DFT results

| crystal | system | theory | remark | result |
|---|---|---|---|---|
| loss of one O atom from adsorbed PFO to the Rh(211) surface, leaving PF* and O* | - | RPBE//rev-vdW-DF2 | not checked against measurements | reaction energy (each species adsorbed separately) -0.50 eV |
| hydroxylated m-ZrO₂(1̄11) surface (4.5 bridging OH/nm²) | reaction MoOCl4 → MoOCl3* + Cl*, 1.33 nm² cell | HSE06-D3(BJ)//r²SCAN+rVV10 | not checked against measurements; other bonds change too | reaction energy (from the separated reactants to the adsorbed products) -2.88 eV |
| elementary step SiF₃* → SiF₂* + F* on the Si-terminated (011) surface of MnP-type RhSi (axes b < a < c) | - | optB88-vdW//rev-vdW-DF2 | not checked against measurements | reaction energy (each species adsorbed separately) -0.34 eV |
| reaction HI* + Br* → HBr* + I* on Mo(110) precovered with 6.2 I per nm² | 1.12 nm² cell | rev-vdW-DF2 | not checked against measurements | reaction energy (each species adsorbed separately) -0.02 eV |
| elementary step Si₂H₆(ads) + Br(ads) → SiH₃SiH₂(ads) + HBr(ads) on tetragonal WSi₂(112) with Si termination | - | rev-vdW-DF2 | not checked against measurements | reaction energy (each species adsorbed separately) 0.62 eV |
| COOH* dissociation to CO₂* + H* on Ni-terminated δ-Ni₂Si(100) (cell axes ordered b < a < c) | - | r²SCAN+rVV10//rev-vdW-DF2 | not checked against measurements | reaction energy (each species adsorbed separately) 0.00 eV |
| clean platinum (111) surface | reaction MoO2Cl2 → MoO2Cl* + Cl* at a full inhibitor layer of trimethoxy(propyl)silane (bound by Si(nPr)(OMe)3 → SiC6H15O3* + ½ H2; 1.8 per nm²), less one molecule per cell,, 1.67 nm² cell | optB88-vdW//r²SCAN+rVV10 | not checked against measurements | reaction energy (from the separated reactants to the adsorbed products) -1.95 eV |
| the reaction Ru(C2H5)Cp(CO)2* → Ru(C2H4)Cp(CO)2* + H* on Ru(10-15) | - | rev-vdW-DF2 | this method puts whole depositions too far uphill | reaction energy (each species adsorbed separately) -1.53 eV |
| clean AlN(10-10) | reaction In(CH3)3(g) → In(CH3)2* + CH3* (dissociative adsorption; In(CH3)2 goes to the N atom and CH3 to the Al atom) at two bonded surface atoms (bare Al and bare N), 1.23 nm² cell | ωB97M-V//r²SCAN+rVV10 | not checked against measurements | reaction energy (from the separated reactants to the product) -2.67 eV |
| CH₃NCH(ads) → CH₃N(ads) + CH(ads) on CoSi₂(111) with Si termination | - | RPBE//rev-vdW-DF2 | not checked against measurements | reaction energy (each species adsorbed separately) 1.26 eV |
| Al(C₂H₅)₂(a) → Al(C₂H₅)(a) + C₂H₅(a), RhAl(110), Al/Rh termination | - | RPBE//rev-vdW-DF2 | this method puts whole depositions too far uphill | reaction energy (each species adsorbed separately) -0.33 eV |
| reaction Ru(acac)2(CO)* → Ru(acac)(CO)* + acac* on Ru/Si-terminated CsCl-type RuSi(110) | acac: acetylacetonate | RPBE//rev-vdW-DF2 | this method puts whole depositions too far uphill | reaction energy (each species adsorbed separately) -0.09 eV |
| surface reaction Pt(CH₃)* → Pt(CH₂)* + H* on the Si-terminated PtSi(011) surface (axes b < a < c) | - | rev-vdW-DF2 | this method puts whole depositions too far uphill | reaction energy (each species adsorbed separately) 0.05 eV |
| elementary step MoOCl₂* → MoCl₂* + O* on Si-terminated MoSi₂(101̄1) (hexagonal phase) | - | r²SCAN+rVV10//rev-vdW-DF2 | this method puts whole depositions too far uphill; a bond is so stretched that an adsorbate may be little more than its pieces | reaction energy (each species adsorbed separately) 0.01 eV |
| Al(CH₃)₂F(ads) → Al(CH₃)₂(ads) + F(ads) on Al-terminated Al₃Ta(110) | - | optB88-vdW//rev-vdW-DF2 | this method puts whole depositions too far uphill | reaction energy (each species adsorbed separately) 0.63 eV |
| otherwise clean Si(001)-2×1 with one C atom at the other end of the first atom's dimer | reaction Cl* + H* → HCl(g) (recombinative desorption) at neighbouring atoms of two dimers in one row (Si-Cl and Si-H), 2.36 nm² cell | HSE06-D3(BJ)//r²SCAN+rVV10 | not checked against measurements | reaction energy (to the separated products) 2.48 eV |